First-principles data

At the r²SCAN level, La(SeO3)2 in C2/c shows a number of electrons in occupied 2p states per O atom of 4.8 and an occupied O 2p band center relative to the Fermi level of -2.69 eV.
At the r²SCAN level, tetragonal Ru5Sc2B2Sb in P4/mbm, #127 shows a number of electrons in occupied 5s states per Sb atom of 1.4, an occupied Sb 5s band center relative to the Fermi level of -10.84 eV, a number of electrons in occupied 5p states per Sb atom of 3.2 and an occupied Sb 5p band center relative to the Fermi level of -4.62 eV.
At the r2SCAN+rVV10 level, monoclinic InSe2H in Pc, #7 shows a number of electrons in occupied 5s states per In atom of 1.0, a centroid of the occupied In 5s PDOS (E_VBM = 0) of -6.18 eV, a number of electrons in occupied 5p states per In atom of 1.6, a number of electrons in occupied 1s states per H atom of 0.6, a centroid of the occupied H 1s PDOS (E_VBM = 0) of -4.57 eV and a number of electrons in occupied 4p states per Se atom of 4.5.
At the r²SCAN level, orthorhombic Ga2PdMg4 in Cmmm, #65 shows a number of electrons in occupied 4d states per Pd atom of 9.5, an occupied Pd 4d band center relative to the Fermi level of -3.65 eV, a number of electrons in occupied 4s states per Ga atom of 1.6, an occupied Ga 4s band center relative to the Fermi level of -6.56 eV, a number of electrons in occupied 4p states per Ga atom of 3.3 and an occupied Ga 4p band center relative to the Fermi level of -2.80 eV.
According to r²SCAN, tetragonal GaAgAu2 in P4/mmm, #123 has a number of electrons in occupied 5d states per Au atom of 9.7, an occupied Au 5d band center relative to the Fermi level of -4.93 eV, a number of electrons in occupied 4d states per Ag atom of 9.9, an occupied Ag 4d band center relative to the Fermi level of -4.60 eV, a number of electrons in occupied 4s states per Ga atom of 1.3 and an occupied Ga 4s band center relative to the Fermi level of -6.82 eV.
At the r2SCAN+U level, trigonal Ta2CrSr3O9 in P-3m1, #164 shows a number of electrons in occupied 3d states per Cr atom of 4.2, an occupied Cr 3d band center relative to the Fermi level of -4.88 eV, a number of electrons in occupied 5d states per Ta atom of 2.6, an occupied Ta 5d band center relative to the Fermi level of -7.26 eV, a number of electrons in occupied 2p states per O atom of 5.1 and an occupied O 2p band center relative to the Fermi level of -6.41 eV.
At the r2SCAN+rVV10 level, monoclinic CaTlPS4 in P2_1/m, #11 shows a number of electrons in occupied 6s states per Tl atom of 1.9, a centroid of the occupied Tl 6s PDOS (E_VBM = 0) of -3.61 eV, a number of electrons in occupied 6p states per Tl atom of 0.9, a number of electrons in occupied 3p states per P atom of 2.8, a number of electrons in occupied 3p states per S atom of 4.7 and a centroid of the occupied S 3p PDOS (E_VBM = 0) of -2.01 eV.
According to r²SCAN, Ba5Sr7 in Pmm2 has a number of electrons in occupied 5p states per Ba atom of 6.0 and an occupied Ba 5p band center relative to the Fermi level of -14.68 eV.
According to r²SCAN, tetragonal ZnTaTi2C in P4/mmm, #123 has a number of electrons in occupied 3d states per Ti atom of 2.9, an occupied Ti 3d band center relative to the Fermi level of -2.11 eV, a number of electrons in occupied 5d states per Ta atom of 4.2, an occupied Ta 5d band center relative to the Fermi level of -2.60 eV, a number of electrons in occupied 3d states per Zn atom of 9.9 and an occupied Zn 3d band center relative to the Fermi level of -7.10 eV.
According to r²SCAN, tetragonal ZnPt2Ta in P4/mmm, #123 has a number of electrons in occupied 5d states per Ta atom of 4.0, an occupied Ta 5d band center relative to the Fermi level of -3.05 eV, a number of electrons in occupied 5d states per Pt atom of 9.0, an occupied Pt 5d band center relative to the Fermi level of -4.19 eV, a number of electrons in occupied 3d states per Zn atom of 10 and an occupied Zn 3d band center relative to the Fermi level of -7.73 eV.
At the r2SCAN+rVV10 level, monoclinic UBi2Na3Te6 in C2/m, #12 shows a number of electrons in occupied 5s states per Te atom of 1.8, a centroid of the occupied Te 5s PDOS (E_VBM = 0) of -11.23 eV, a number of electrons in occupied 5p states per Te atom of 4.7 and a centroid of the occupied Te 5p PDOS (E_VBM = 0) of -2.76 eV.
According to r²SCAN, tetragonal PdIr5La8 in I-4, #82 has a number of electrons in occupied 5d states per La atom of 2.1, an occupied La 5d band center relative to the Fermi level of -2.41 eV, a number of electrons in occupied 4f states per La atom of 0.2, an occupied La 4f band center relative to the Fermi level of -2.05 eV, a number of electrons in occupied 5d states per Ir atom of 8.1 and an occupied Ir 5d band center relative to the Fermi level of -2.31 eV.
At the r²SCAN level, tetragonal Al4Zn9Ba in I4/mcm, #140 shows a number of electrons in occupied 5p states per Ba atom of 6.0, an occupied Ba 5p band center relative to the Fermi level of -13.81 eV, a number of electrons in occupied 3d states per Zn atom of 10, an occupied Zn 3d band center relative to the Fermi level of -8.12 eV, a number of electrons in occupied 3p states per Al atom of 3.2 and an occupied Al 3p band center relative to the Fermi level of -3.93 eV.
At the r²SCAN level, orthorhombic GaLa2Si3 in Pmm2, #25 shows a number of electrons in occupied 4p states per Ga atom of 2.1, an occupied Ga 4p band center relative to the Fermi level of -3.54 eV, a number of electrons in occupied 3p states per Si atom of 2.8 and an occupied Si 3p band center relative to the Fermi level of -3.79 eV.
At the r2SCAN+U level, rhombohedral PdNi3Ca3O8 in R-3m, #166 shows a number of electrons in occupied 3d states per Ni atom of 8.2, a centroid of the occupied Ni 3d PDOS (E_VBM = 0) of -2.68 eV, a number of electrons in occupied 4d states per Pd atom of 7.9, a centroid of the occupied Pd 4d PDOS (E_VBM = 0) of -3.80 eV, a number of electrons in occupied 2p states per O atom of 5.2 and a centroid of the occupied O 2p PDOS (E_VBM = 0) of -2.61 eV.
At the r²SCAN level, ErAgSn in P-62m shows a number of electrons in occupied 5d states per Er atom of 2.1, an occupied Er 5d band center relative to the Fermi level of -2.45 eV, a number of electrons in occupied 4d states per Ag atom of 9.8, an occupied Ag 4d band center relative to the Fermi level of -5.30 eV, a number of electrons in occupied 5s states per Sn atom of 1.4 and an occupied Sn 5s band center relative to the Fermi level of -8.02 eV.
According to r²SCAN, orthorhombic Ag3NiY2 in Pmm2, #25 has a number of electrons in occupied 4d states per Y atom of 2.1, an occupied Y 4d band center relative to the Fermi level of -2.14 eV, a number of electrons in occupied 3d states per Ni atom of 8.9, an occupied Ni 3d band center relative to the Fermi level of -1.39 eV, a number of electrons in occupied 4d states per Ag atom of 9.8 and an occupied Ag 4d band center relative to the Fermi level of -5.18 eV.
At the r²SCAN level, CaIr3P2 in C2/m shows a number of electrons in occupied 5d states per Ir atom of 8.0, an occupied Ir 5d band center relative to the Fermi level of -3.33 eV, a number of electrons in occupied 3p states per P atom of 3.6 and an occupied P 3p band center relative to the Fermi level of -5.48 eV.
At the r2SCAN+rVV10 level, orthorhombic VCsSe3 in C222_1, #20 shows a number of electrons in occupied 5p states per Cs atom of 6.0, an occupied Cs 5p band center relative to the Fermi level of -8.23 eV, a number of electrons in occupied 3d states per V atom of 3.8, an occupied V 3d band center relative to the Fermi level of -2.58 eV, a number of electrons in occupied 4p states per Se atom of 4.5 and an occupied Se 4p band center relative to the Fermi level of -2.60 eV.
According to r2SCAN+rVV10, monoclinic C16H12N6O6 in P2_1/c, #14 has a number of electrons in occupied 2p states per C atom of 2.4, a centroid of the occupied C 2p PDOS (E_VBM = 0) of -5.84 eV, a number of electrons in occupied 1s states per H atom of 0.5, a centroid of the occupied H 1s PDOS (E_VBM = 0) of -7.01 eV, a number of electrons in occupied 2p states per O atom of 4.8 and a centroid of the occupied O 2p PDOS (E_VBM = 0) of -3.74 eV.
According to r²SCAN, monoclinic Ga5Zn5Ag2 in C2/m, #12 has a number of electrons in occupied 4d states per Ag atom of 9.8, an occupied Ag 4d band center relative to the Fermi level of -5.61 eV, a number of electrons in occupied 3d states per Zn atom of 10, an occupied Zn 3d band center relative to the Fermi level of -7.97 eV, a number of electrons in occupied 4s states per Ga atom of 1.4 and an occupied Ga 4s band center relative to the Fermi level of -6.24 eV.
At the r²SCAN level, rhombohedral Li8PoO6 in R-3, #148 shows a number of electrons in occupied 6p states per Po atom of 1.8, a centroid of the occupied Po 6p PDOS (E_VBM = 0) of -4.87 eV, a number of electrons in occupied 2p states per O atom of 5.3 and a centroid of the occupied O 2p PDOS (E_VBM = 0) of -2.49 eV.
At the r2SCAN+rVV10 level, C16H8In2O10 in I4122 shows a number of electrons in occupied 5s states per In atom of 0.5, a centroid of the occupied In 5s PDOS (E_VBM = 0) of -6.65 eV, a number of electrons in occupied 5p states per In atom of 0.8, a centroid of the occupied In 5p PDOS (E_VBM = 0) of -5.27 eV, a number of electrons in occupied 1s states per H atom of 0.6 and a centroid of the occupied H 1s PDOS (E_VBM = 0) of -5.43 eV.
At the r²SCAN level, hexagonal ZnCu2Sc in P6_3/mmc, #194 shows a number of electrons in occupied 3d states per Sc atom of 2.0, an occupied Sc 3d band center relative to the Fermi level of -2.06 eV, a number of electrons in occupied 3d states per Cu atom of 9.7, an occupied Cu 3d band center relative to the Fermi level of -3.35 eV, a number of electrons in occupied 3d states per Zn atom of 10 and an occupied Zn 3d band center relative to the Fermi level of -7.32 eV.